| crystal | symmetry | theory | result |
|---|---|---|---|
| AlBN<sub>2</sub> | Pmm2, #25 | PBE0 | computed E<sub>g</sub>^dir 4.979 eV |
| Ge3C | P-3m1 | PET-MAD-S 1.6 (machine-learned potential) | Voigt–Reuss–Hill shear modulus 56.70 GPa; VRH Young's modulus 142.8 GPa; C11 173.0 GPa; C12 53.64 GPa; C13 51.58 GPa; C33 239.2 GPa |